First-principles data

rhombohedral CaO₂Sr (R3̄m), -1.2% uniaxial strain parallel to [0001] / r2SCAN / effective mass of electrons: 0.54 m_e
tetragonal Ag₂K₂SeTe (P4mm) / PBE+D3 / effective mass of electrons: 0.15 m_e
cubic AgCl₆Rb₂Sb (Fm3̄m), +2.4% biaxial strain parallel to (111) / PBEsol / effective mass of electrons: 0.35 m_e
orthorhombic O₅Ta₂ (Pmmn), -1.5% biaxial strain parallel to (010), zero out-of-plane strain / PBEsol / effective mass of electrons: 0.40 m_e
orthorhombic O₈Ti₃Zr (Cmmm), -1.6% biaxial strain parallel to (010) / GFN1-xTB (tight binding) (remark: doubtful) / effective mass of electrons: 1.52 m_e
cubic Br₁₂CdCs₄Pb₃ (Im3̄m), -1.2% biaxial strain parallel to (001) / r2SCAN / effective mass of electrons: 0.30 m_e
monoclinic AlIn₃N₄ (Pm) / mBJ / effective mass of electrons: 0.17 m_e
rhombohedral Hf₂O₁₀Ti₂Zr (R3m) / PBEsol (remark: doubtful) / effective mass of electrons: 3.13 m_e
scheelite-type LaNaO₈W₂ (I4̄), +3% uniaxial strain parallel to [001] / r2SCAN+rVV10 / effective mass of electrons: 1.77 m_e
orthorhombic BiNbO₄ (Cmmm) / PBEsol / effective mass of electrons: 0.51 m_e
trigonal S (P3₂21), +0.75% biaxial strain parallel to (0001) / r2SCAN+D3(BJ) / effective mass of electrons: 0.67 m_e
cubic I₆LiSbTl₂ (Fm3̄m) / r2SCAN / effective mass of electrons: 0.38 m_e
tetragonal CaO₆SrTi₂ (P4/mmm) / PBEsol / effective mass of electrons: 0.53 m_e
orthorhombic Ag₅Cl₂PS₄ (Amm2), -1.6% biaxial strain parallel to (010) / GLLB-SC / effective mass of electrons: 0.25 m_e
Cd2SSe (P3m1) / LDA / effective mass of electrons: 0.05 m_e
orthorhombic CdGeO₄Zn (Imma) / mBJ / effective mass of electrons: 0.33 m_e
monoclinic MgO₄Zn₃ (Pm), +3% [100]/[001] shear strain / PBE / effective mass of electrons: 0.21 m_e
monoclinic InN₅Sc₄ (C2/m) / PBE / effective mass of electrons: 0.42 m_e
ScInGa2O6 (Cm), +2% biaxial strain in the (001) plane, other dimensions held / PBE / effective mass of electrons: 0.25 m_e
trigonal GaIn₃Se₄ (P3m1), +1% uniaxial strain parallel to [112̄0] / PBE+D3(BJ) (remark: doubtful: the gap is so narrow that the bands may be inverted) / effective mass of electrons: 0.06 m_e
SrAl2ZrO6 (P4/mmm) / PBEsol / effective mass of electrons: 0.59 m_e
tetragonal HfO₆Sr₂Ti (P4/mmm), -1.5% biaxial strain parallel to (100) / r2SCAN / effective mass of electrons: 0.66 m_e
tetragonal BrFNa (I4/mmm) / PBEsol / effective mass of electrons: 0.63 m_e
Zr3Ge3N8 (R3) / PBEsol / effective mass of electrons: 0.34 m_e
orthorhombic HfO₅W (Pmm2), +2% biaxial strain parallel to (001), zero out-of-plane strain / r2SCAN / effective mass of electrons: 0.84 m_e
CsCu2I3 (Cmcm) / PBEsol / effective mass of electrons: 0.27 m_e
tetragonal BaO₄W (I4₁/a), pressure: 6 GPa / r2SCAN / effective mass of electrons: 1.69 m_e
tetragonal Ag₂CaGeO₄ (I4̄2m), +0.8% uniaxial strain parallel to [100] / PBEsol / effective mass of electrons: 0.22 m_e
monoclinic C₂GeSn (Cm), +1% biaxial strain parallel to (001), zero out-of-plane strain / PBEsol / effective mass of electrons: 0.19 m_e
monoclinic GeN₄Si₂ (P2₁/m), +1.5% [010]/[100] shear strain / GFN1-xTB (tight binding) / effective mass of electrons: 0.98 m_e
monoclinic PdPtS₂Se₂ (P2₁/c), +0.8% biaxial strain parallel to (001) / PBE (remark: doubtful: it relaxed to a cell whose proportions differ from the given one's by over 8%) / effective mass of electrons: 0.83 m_e
paraelectric LiNbO₃ (R3̄c) / mBJ / effective mass of electrons: 0.71 m_e